{"formula": "*AlH3 + *CuCl → *AlH3Cl + *Cu on Al-terminated θ-phase CuAl2(001)", "xc": "harmonic transition-state theory on RPBE//rev-vdW-DF2", "remark": "the surface itself rearranges; the saddle is only one stage's, and another may be higher; DFT didn't follow the whole path", "log10 of the site-normalized backward rate constant in s⁻¹ at unit coverages, 300 °C": 9.8}
{"formula": "acidic hydrolysis of Si(SiH3)3–F (a cluster model for Si after halogen-based etching) at its Si–F bond by H3O⁺ in water", "case": "direct reaction in 1 M etchant without forming an adduct, 3 extra explicit solvent waters", "xc": "r²SCAN-D4/SMD//B3LYP-D4", "remark": "this method missed its lab check; the change with temperature is unreliable; a structure keeps a stray imaginary mode; rough, as its top isn't a saddle; probably too high, as the hydronium must stay beside the bond", "log10(k_Eyring/s⁻¹) per bond at 80 °C with 1 mol/L etchant": -2.2, "log10(k_Eyring/s⁻¹) per bond at 160 °C with 1 mol/L etchant": -1.1}
{"formula": "decomposition of adsorbed CHNH to adsorbed CNH and adsorbed H on the nitrogen-terminated (10-11) face of ε-TaN", "xc": "harmonic transition-state theory on optB88-vdW//rev-vdW-DF2", "remark": "the same calculation in rev-vdW-DF2 missed its lab check on barriers", "decadic logarithm of the forward rate coefficient in s⁻¹ at 200 °C": -1.7, "decadic logarithm of the forward rate coefficient in s⁻¹ at 300 °C": 1.0, "decadic logarithm of the forward rate coefficient in s⁻¹ at 400 °C": 2.9, "log10 of the site-normalized backward rate constant in s⁻¹ at unit coverages, 300 °C": 2.2}
{"formula": "Sc at the Σ5 (210)[001] symmetric tilt grain boundary in fcc Rh", "case": "number of solute atoms per unit GB area = 1.24 nm⁻²", "xc": "PBEsol", "remark": "the same calculation in r2SCAN missed its lab check", "ΔE_seg of the lowest-energy segregation site vs. the most stable bulk Rh site (negative = favourable) [eV]": -0.63}
{"formula": "(3-aminopropyl)triethoxysilane adsorbed on Si(100)-(2×1), with one Cl on each dimer atom", "case": "adsorbed as the whole molecule, 0.42 per square nanometre", "xc": "r²SCAN+rVV10", "minimum N-Si distance between adsorbate N and surface Si [angstrom]": 1.96, "shortest N-H···Cl hydrogen bond length, from adsorbate H to acceptor Cl [angstrom]": 2.48, "largest change in C-N bond length on adsorption [angstrom]": 0.041, "largest change in N-H bond length on adsorption [angstrom]": 0.017, "largest change in C-O bond length on adsorption [angstrom]": 0.014}
{"formula": "dissociation step *CCC → *C2 + *C on the (111) facet of NiSi terminated by both Ni and Si", "xc": "harmonic transition-state theory on rev-vdW-DF2", "remark": "this method missed its lab check on barriers; a much lower path may exist", "decadic logarithm of the forward rate coefficient in s⁻¹ at 200 °C": -8.4, "decadic logarithm of the forward rate coefficient in s⁻¹ at 300 °C": -4.6, "decadic logarithm of the forward rate coefficient in s⁻¹ at 400 °C": -1.9}
{"formula": "gaseous Ru(chd)(CO)⁺", "case": "doublet, cation of: carbonyl(1,3-cyclohexadiene)ruthenium", "xc": "ωB97X-D3(BJ)", "Hirshfeld partial charge on ruthenium [e]": 0.51, "Hirshfeld charge on the 1,3-cyclohexadiene ligand [e]": 0.41, "Hirshfeld (stockholder) charge of bound CO [e]": 0.08, "Hirshfeld ρs(Ru)": 0.99, "Hirshfeld spin population on the 1,3-cyclohexadiene ligand": 0.01, "Hirshfeld spin density on the CO ligand": 0.00}
{"formula": "C/Al(111) (single adatom)", "xc": "r²SCAN+rVV10", "remark": "this method missed its lab check on barriers", "adatom migration barrier for hopping in the most favorable direction [eV]": 0.622}
{"formula": "HfCl4 adsorbed on bare α-Al2O3(1-102)", "case": "coverage 0.82 per nm², intact", "xc": "RPBE-D3//r²SCAN+rVV10", "remark": "not checked against measurements", "adsorption energy E_ads (negative = exothermic) [eV]": -2.97}
{"formula": "aqueous [FeF2(H2O)4]⁺ ion", "case": "spin-5/2 octahedral complex", "xc": "B3LYP-D4/C-PCM with no outer waters", "maximum harmonic frequency ω_max [cm⁻¹]": 3810}
{"formula": "F⁻-induced Si–N bond scission in Si(OH)2F-NHSiH3 (a cluster representing silicon nitride) in water", "case": "3 extra explicit H2O, [etchant] = 1 M, associative pathway", "xc": "r²SCAN-D4/SMD//B3LYP-D4", "remark": "this method missed its lab check", "Gibbs energy ΔG of the post-reactive complex relative to the reactants at infinite separation (25 °C) [kJ mol⁻¹]": -28.5}
{"formula": "CCHCHCO on the (110) surface of molybdenum", "xc": "r²SCAN+rVV10//rev-vdW-DF2", "remark": "the same calculation in rev-vdW-DF2 missed its lab check", "formation energy taking CH4(g), H2O(g) and H2(g) as reference states [eV]": 3.04}
{"formula": "α-antimony(III) telluride", "case": "magnesium substituting for antimony (Mg_Sb)", "xc": "r²SCAN+rVV10", "Bader charge of the Mg atom in charge state -1 [e]": 1.61}
{"formula": "In2RhLi", "sg": "Fm-3m", "xc": "r²SCAN", "remark": "not checked against measurements", "square of the Drude plasma energy, (ħω_p)² [eV²]": 51.0}
{"formula": "5-cation-layer unsupported (110) slab of polar Pmn2_1 HfO2", "case": "Miller indices referred to a 3.4 × 5.1 × 3.8 Å cell, under -1.5% biaxial strain, clean surfaces", "xc": "r²SCAN on r²SCAN+rVV10 geometries", "remark": "not checked against measurements", "surface energy σ (mean of both faces, relative to the equally strained crystal) [J/m2]": 1.31, "excess energy over the strain-free bulk monoclinic polymorph (P21/c) [meV per cation]": 516.6, "E_rel of the parent bulk at equal strain (ref. unstrained bulk m-phase, P21/c) [meV per cation]": 145.9, "size of the vacuum-level shift from one face to the other [eV]": 0.00}
{"formula": "indium arsenide", "case": "selenium substituting for arsenic (Se_As)", "xc": "r²SCAN+rVV10 with HSE06 band edges + a hydrogenic model with r²SCAN's band mass", "remark": "spin-orbit coupling matters here, and is left out; this method missed its lab check", "ε(+/0) − Ev [eV]": 0.42, "Ec − ε(+/0) [eV]": 0.00}
{"formula": "Rh2Sb", "sg": "Pnma", "case": "r²SCAN meta-GGA geometry, axes labelled c, a, b from longest to shortest", "xc": "r²SCAN + SOC", "ballistic conductance per unit area across the (001) plane [×10¹⁵ S/m²]": 0.358, "ballistic conductance per unit area across the (100) plane [×10¹⁵ S/m²]": 0.261, "ballistic conductance per unit area across the (010) plane [×10¹⁵ S/m²]": 0.323, "ballistic conductance per unit area across the (110) plane [×10¹⁵ S/m²]": 0.313, "ballistic conductance per unit area across the (101) plane [×10¹⁵ S/m²]": 0.324, "ballistic conductance per unit area across the (011) plane [×10¹⁵ S/m²]": 0.345}
{"formula": "hydroxylated monoclinic ZrO2(-111), with 4.5 bridging OH per nm²", "case": "bis(ethylcyclopentadienyl)ruthenium adsorbed on a full inhibitor layer of bis(dimethylamino)dimethylsilane (bound by SiMe2(NMe2)2 + H* → SiC4H12N* + C2H7N; 2.3 per nm²), 1.33 nm² cell", "xc": "HSE06-D3(BJ)//r²SCAN+rVV10", "remark": "not checked against measurements; the reference layer relaxed to a lower form", "energy of molecular adsorption, with negative values meaning bound [eV]": -0.65}
{"formula": "wurtzite AlN with Sr on 4.17% of the cation sites and Ti on 4.17% of the cation sites", "case": "stress-free, one quasi-random Al44Sr2Ti2N48 cell", "xc": "r²SCAN+rVV10", "average effective coordination number of N": 3.8, "average bond length of N [angstrom]": 1.898}
{"formula": "gas-phase dissociative ionization e⁻ + Se(NMe2)2 → Se(NMe2) + NMe2⁺ + 2 e⁻", "xc": "PBE0-D3(BJ)//ωB97X-D3(BJ)", "remark": "not checked against measurements; a ground state's spin is unsure; the ion is taken intact, though it has a lower isomer", "0 K thermochemical limit for the reaction [eV]": 10.38}
{"formula": "gaseous MoHF5", "case": "name: pentafluorohydridomolybdenum", "xc": "ωB97M-V without VV10//ωB97X-D3(BJ)", "remark": "not checked against measurements", "static isotropic electronic polarizability α_iso [Å3]": 7.04}
{"formula": "F dopant at the O site of amorphous In-Ga-O with cation ratio In:Ga = 1:1", "case": "O site originally coordinated by two Ga at 1.84 and 1.84 Å and one In at 2.18 Å", "xc": "DD-PBE0", "remark": "a learned potential made the glass; not checked against measurements; one site in one model", "Ec − ε(+/-) [eV]": -0.26}
{"formula": "pristine tungsten (110) substrate", "case": "C atom (in C6H5S; bonded to H and 2 C, and to 2 W of the surface) of reacted PhSH (split into C6H5S (on W) and H (on W)), coverage = 0.88/nm2", "xc": "r²SCAN ΔSCF on r²SCAN+rVV10 geometries", "remark": "not checked against measurements; other products may be lower", "core-level C 1s binding-energy shift (relative to C bonded to H and 2 C in gaseous PhSH, 1.39 and 1.39 Å from its heavy neighbours, after adding the adsorbate-free surface's work function) [eV]": -0.56, "initial-state part of the C 1s shift (relative to C bonded to H and 2 C in gaseous PhSH, 1.39 and 1.39 Å from its heavy neighbours, after adding the adsorbate-free surface's work function) [eV]": 2.23, "final-state (screening) part of the C 1s shift (relative to C bonded to H and 2 C in gaseous PhSH, 1.39 and 1.39 Å from its heavy neighbours, after adding the adsorbate-free surface's work function) [eV]": -2.79}
{"formula": "a-In–Ga–Zn–O with cation ratio In:Ga:Zn = 3:1:2", "case": "Zn atom (bonded to 4 O; 3.38 Å from the defect) at an O vacancy holding two H (charge +2; as one H on metal and a hydroxyl; the missing O was bonded to 2 In and 1 Ga; nearest metals In at 2.1 Å, In at 2.4 Å, Ga at 2.4 Å, Ga at 3.2 Å and Zn at 3.5 Å)", "xc": "r²SCAN", "remark": "not checked against measurements; a learned potential made the glass; without the cell's charged background, about 0.2 eV higher per unit of positive charge; with the core hole its sign may differ", "Zn 1s XPS binding energy shift (initial-state approximation) referenced to the mean of all Zn sites in the defect-free film [eV]": 0.52, "Zn 1s BE shift (initial state only, same atom, defective minus pristine) [eV]": 0.21}
{"formula": "dissociative ionization of gaseous WOCl4(AsH3) to WOCl4⁺ + AsH3 + 2e⁻ by electron impact", "xc": "r²SCAN-D4//ωB97X-D3(BJ)", "remark": "not checked against measurements", "0 K thermochemical limit for the reaction [eV]": 10.48}
{"formula": "Se-site Ni in free-standing InSe single layer", "xc": "rev-vdW-DF2", "stable defect charge q (EF = midgap) [e]": 0.00}
{"formula": "gas-phase reaction MoOCl4 + Si(OSiH3)3 → MoCl4 + Si(O)(OSiH3)3", "case": "second reactant: a molecular model of an E′ centre, which is a threefold Si with an unpaired electron; surface modeled: silica", "xc": "PBE0-D3(BJ)//ωB97X-D3(BJ)", "remark": "not checked against measurements; the pair has a much lower bound form, so the molecule may stay on the site instead", "ΔrH(298 K) [kJ mol⁻¹]": -47.9}
{"formula": "the gas-phase dissociative ionization e⁻ + IrOBr → IrBr + O⁺ + 2 e⁻", "xc": "PBE0-D3(BJ)//ωB97X-D3(BJ)", "remark": "not checked against measurements", "0 K thermochemical limit for the reaction [eV]": 18.79}
{"formula": "molybdenum disilicide", "sg": "I4/mmm", "case": "unsupported (101) film with a thickness of 1.78 nm, made, 18 atomic planes, Si termination top and bottom, bulk-truncated d12(Si–Mo) = 0.99 Å, 300 K, I ∥ [010]", "xc": "PBEsol on rescaled r²SCAN geometries", "remark": "not checked against measurements", "Sharvin conductance per width GSh/W at a Fermi-level offset of -0.2 eV [G₀/nm]": 10.2, "Sharvin conductance per width GSh/W at a Fermi-level offset of -0.1 eV [G₀/nm]": 9.02, "Sharvin conductance per width GSh/W at a Fermi-level offset of +0.1 eV [G₀/nm]": 7.68, "Sharvin conductance per width GSh/W at a Fermi-level offset of +0.2 eV [G₀/nm]": 6.60}
{"formula": "gaseous CH3CF2", "case": "name: 1,1-difluoroethyl radical", "xc": "ωB97X-D3(BJ)", "zero point energy (ZPE) [eV]": 1.292, "lowest harmonic vibrational wavenumber [cm⁻¹]": 186, "harmonic wavenumber of the highest-frequency mode [cm⁻¹]": 3183}
{"formula": "a shorted capacitor of wurtzite Al0.67Sc0.33N (0001) between Ti-ended TiN(111) electrodes", "case": "8 cation planes thick, ordered alloy with zigzag chains of the rarer cation, rock-salt TiN strained to fit the film, abrupt single-domain model", "xc": "LDA on r²SCAN+rVV10 geometries", "remark": "the same calculation in HSE06 missed its lab check; the electrode is strained by up to 5.6%", "Φn (P pointing away from the interface) [eV]": 0.54, "n-type Schottky barrier with polarisation pointing towards the interface [eV]": 1.45, "hole SBH at the interface on the tail side of the polarization vector [eV]": 2.33, "p-type SBH (polarization into the interface) [eV]": 1.42}
{"formula": "a-InGaZnO4", "case": "Zn atom (bonded to 4 O; 3.82 Å from the defect) at an O vacancy (charge 0; the missing O was bonded to 1 In and 2 Zn; nearest metals Zn at 1.9 Å, In at 1.9 Å, Zn at 2.3 Å, Ga at 2.8 Å and Ga at 3.0 Å)", "xc": "r²SCAN", "remark": "not checked against measurements; a learned potential made the glass; with the core hole its sign may differ", "Zn 1s XPS binding energy shift (initial-state approximation) referenced to the mean of all Zn sites in the defect-free film [eV]": 0.06, "Zn 1s BE shift (initial state only, same atom, defective minus pristine) [eV]": 0.01}